formula, space group, theory, result
Li5Mn2BiP2, I4/mmm, r²SCAN+rVV10, D_calc 4.09 g/cc; decomposition energy (negative if stable) 35 meV/atom; atomization energy per atom 3.13 eV atom⁻¹; Fermi-level density of states 0.11 per eV per atom
UPd2In, Fm-3m, r²SCAN, total magnetic moment per atom 0.00 μB/atom